DFT results

With HSE06 with r2SCAN's spin-orbit shift, we obtain for a vertical SnO/HfNCl heterostructure of monolayers a theoretical lower sheet's gap of 3.37 eV and a theoretical upper sheet's gap of 3.96 eV. Calculations on BiOCl on PtS2 with HSE06 with r2SCAN's spin-orbit shift yield a theoretical lower sheet's gap of 2.62 eV and a theoretical upper sheet's gap of 3.51 eV. Calculations on a vertical SnSb<sub>2</sub>Te<sub>4</sub>/In2Se3-oct heterostructure of monolayers with HSE06 with r2SCAN's spin-orbit shift (remark: unreliable, as it has next to no gap) yield a theoretical lower sheet's gap of 1.50 eV and a theoretical upper sheet's gap of 0.585 eV. Calculations on a vertical WSeTe/MoSe<sub>2</sub> heterostructure of monolayers with HSE06 with r2SCAN's spin-orbit shift yield a theoretical lower sheet's gap of 1.79 eV and a theoretical upper sheet's gap of 1.49 eV. Calculations on a vertical CdI<sub>2</sub>/HfNBr heterostructure of monolayers with HSE06 with r2SCAN's spin-orbit shift yield a theoretical lower sheet's gap of 2.97 eV and a theoretical upper sheet's gap of 3.12 eV. Calculations on a vertical CaFI/PtO<sub>2</sub> heterostructure of monolayers with HSE06 with r2SCAN's spin-orbit shift yield a theoretical lower sheet's gap of 3.43 eV and a theoretical upper sheet's gap of 5.25 eV. With HSE06 with r2SCAN's spin-orbit shift, we obtain for a vertical Mo<sub>x</sub>W<sub>1−x</sub>Te<sub>2</sub> (x = 0.75)/PtSe<sub>2</sub> heterostructure of monolayers a theoretical lower sheet's gap of 1.74 eV and a theoretical upper sheet's gap of 1.33 eV. With HSE06 with r2SCAN's spin-orbit shift, we obtain for a vertical SnS<sub>2</sub>/SnS heterostructure of monolayers (remark: unreliable, as it has next to no gap) a theoretical lower sheet's gap of 2.13 eV and a theoretical upper sheet's gap of 2.46 eV. Calculations on a vertical PbBi<sub>2</sub>Te<sub>4</sub>/PtTeS heterostructure of monolayers with HSE06 with r2SCAN's spin-orbit shift yield a theoretical lower sheet's gap of 1.23 eV. With HSE06 with r2SCAN's spin-orbit shift, we obtain for a vertical GaS/PtO<sub>2</sub> heterostructure of monolayers a theoretical lower sheet's gap of 3.43 eV and a theoretical upper sheet's gap of 3.30 eV. With HSE06 with r2SCAN's spin-orbit shift, we obtain for a vertical CaFI/SnS heterostructure of monolayers a theoretical lower sheet's gap of 2.13 eV and a theoretical upper sheet's gap of 5.25 eV. With HSE06 with r2SCAN's spin-orbit shift, we obtain for a vertical Mo<sub>x</sub>W<sub>1−x</sub>Te<sub>2</sub> (x = 0.25)/SnSe<sub>2</sub> heterostructure of monolayers (remark: unreliable, as it has next to no gap) a theoretical lower sheet's gap of 1.45 eV and a theoretical upper sheet's gap of 1.22 eV. Calculations on a vertical LaOBr/GaSe heterostructure of monolayers with HSE06 with r2SCAN's spin-orbit shift yield a theoretical lower sheet's gap of 2.98 eV and a theoretical upper sheet's gap of 5.54 eV. With HSE06 with r2SCAN's spin-orbit shift, we obtain for a vertical GeS/SnS heterostructure of monolayers a theoretical lower sheet's gap of 2.13 eV and a theoretical upper sheet's gap of 2.38 eV. With HSE06 with r2SCAN's spin-orbit shift, we obtain for a vertical PbI<sub>2</sub>/PbFI heterostructure of monolayers a theoretical lower sheet's gap of 2.77 eV and a theoretical upper sheet's gap of 2.54 eV. With HSE06 with r2SCAN's spin-orbit shift, we obtain for a vertical Mo<sub>x</sub>W<sub>1−x</sub>S<sub>2</sub> (x = 0.25)/HfSSe heterostructure of monolayers a theoretical lower sheet's gap of 1.41 eV and a theoretical upper sheet's gap of 2.05 eV.